With r²SCAN, we obtain for SrCuScTe$_3$ (strontium copper scandium telluride) (space group Cmcm, No. 63) a mass per unit volume of 5.71 g/cm³, an energy above the convex hull of competing phases of -3 meV per atom and a crystal binding energy relative to isolated atoms of 4.06 eV per atom.

Calculations on the Sm-Pd-Sn compound SmPdSn (space group Pnma, No. 62) with r²SCAN yield a ΔE$_f$ of -0.99 eV per atom.

Calculations on K$_2$O$_6$PSb (space group Pnma, No. 62) with r²SCAN yield an optical dielectric constant of 2.60, a lowest Γ-point optical vibrational wavenumber of -5 cm^-1, a highest phonon frequency at Γ with the non-analytical term correction of 1225 cm^-1 and a zero-frequency birefringence of 0.678.

Calculations on PuIn$_2$Sb (plutonium indium antimonide) (space group P4/mmm, No. 123) with Meep, on r2SCAN yield an extinction ratio of the wire grid at 365 nm of 27.9 dB and a wire grid polarizer transmission (365 nm) of 68 %.

Calculations on the V-Au compound VAu$_5$ (space group Cmmm, No. 65) with r²SCAN yield a magnetic moment of 0.00 μ_B/atom.

With r2SCAN+rVV10, we obtain for silver thiophosphate (Ag$_3$PS$_4$) (space group Pmn2$_1$, No. 31) a ΔE$_f$ of -0.25 eV per atom.

With r²SCAN, we obtain for the (110) face of V-Ni compound VNi (space group P4/mmm, No. 123) (without spin polarization) an electron work function of 4.38 eV.

With PBE0, we obtain for LiMgO$_6$WY (space group P2$_1$, No. 4) a V/N of 11.1 A^3/atom.

With DD-RSH-CAM with spin-orbit coupling, we obtain for CdGaON (space group Pca21) a calculated E$_g$ of 2.07 eV.

Calculations on D03 TaW$_3$ with r²SCAN yield a ΔE$_f$ of -0.09 eV per atom.

Calculations on ZnIn2SnSb4 (space group I-42m) with r2SCAN+rVV10 yield a r2SCAN-BTE κ$_l$ ∥ a at room temperature of 11.24 W/mK, a r2SCAN lattice thermal conductivity κ$_L$ in the b direction at room temperature from the phonon Boltzmann equation of 11.24 W/mK, a c-axis lattice thermal conductivity at room temperature from the Boltzmann transport equation with r2SCAN of 10.71 W/mK, a r2SCAN BTE mean free path Λ$_{50}$ at 50% thermal conductivity accumulation at room temperature of 210.8 nm, an average LTC at room temperature excluding isotope scattering, from r2SCAN Boltzmann transport calculations of 11.18 W/mK and a proportion of heat-carrying phonon scattering due to four-phonon interactions in an r2SCAN BTE calculation at room temperature of 19.5 %.

With r²SCAN, we obtain for Cl$_4$Cs$_2$GeI$_2$ (space group I4/mmm, No. 139) a bulk modulus B$_0$ of 11 GPa.

Calculations on LaIr$_2$B$_2$ (lanthanum iridium boride) (space group Fddd, No. 70) with Eliashberg theory (on r2SCAN's linear response, with PBEsol's spin-orbit correction) yield a Sommerfeld constant from r2SCAN with any spin-orbit coupling correction included of 7.77 mJ/(mol K²), an anisotropic Eliashberg T$_c$ (r2SCAN, with any spin-orbit correction) of 1.9 K, a λ of 0.574, an isotropic Eliashberg T$_c$ (r2SCAN, SOC-corrected where applicable) of 1.9 K, a relative spread of the superconducting gap over the Fermi surface (r2SCAN, with any SOC correction) of 19 % and a clean-limit λ$_L$ (r2SCAN, SOC-corrected where applicable) of 74 nm.

With r²SCAN, we obtain for the La-Ir-Zn compound LaIr$_2$Zn$_2$ (space group I4/mmm, No. 139) a V/N of 19.0 A^3/atom.

With r2SCAN, for the best-conducting or the mean polarisation, we obtain for the Hf-Ta-Ni compound HfTaNi$_6$ (space group P$\bar{6}$m2, No. 187) (wavelength: 1240, thickness: 10) (remark: above a zero of ε1 at 0.73 eV that is too damped to count) an energy ħω_pl of the lowest plasma resonance (highest-conductivity or mean polarisation) of 10.71 eV.

Calculations on La$_3$V$_2$N$_6$ (lanthanum vanadium nitride) (space group I4/mmm, No. 139) with PBEsol yield an electrical resistivity of a square nanowire 8 nm wide at room temperature of 62.1 μΩ cm.

With r2SCAN, from the Fermi surface, we obtain for Ir$_2$InB$_2$ (iridium indium boride) (space group I4/mmm, No. 139) a mean plasma frequency of 3.19 eV.

With r²SCAN, we obtain for the Co-Pd compound CoPd$_5$ (space group Cmmm, No. 65) a bulk modulus B$_0$ of 180 GPa.

With r²SCAN, we obtain for the (001) face of V$_5$GaC$_2$ (vanadium gallium carbide) (space group Immm, No. 71) an electron work function of 4.50 eV.

With AMSET (on HSE06's bands), we obtain for PbSn$_3$Se$_4$ (lead tin selenide) (space group Pm, No. 6) an electron mobility in the photodiode of 204.5 cm²/(V s) and a hole mobility in the photodiode of 36.5 cm²/(V s).

Calculations on the (103) face of AsCu$_3$O$_4$ (space group I$\bar{4}$2m, No. 121) with r²SCAN (remark: perhaps lowered by a distortion) yield a surface energy of 0.11 J/m^2.

With r²SCAN, we obtain for BaCuSi2O6 (space group I4/mmm) a largest site-resolved magnetic moment of 0.67 μB, a spontaneous magnetization of 0.00 T and an energetic preference for ferromagnetism over the lowest-lying alternative ordering of -7 meV per magnetic atom.

Calculations on the Pr-Zn-Bi compound Pr$_2$ZnBi$_4$ (space group P$\bar{4}$m2, No. 115) with r²SCAN yield a modulus of rigidity of 28 GPa and a modulus of elasticity in tension of 72 GPa.

With r²SCAN, we obtain for ZrNb2C (space group Cmmm) a magnetic moment of 0.00 μ_B/atom.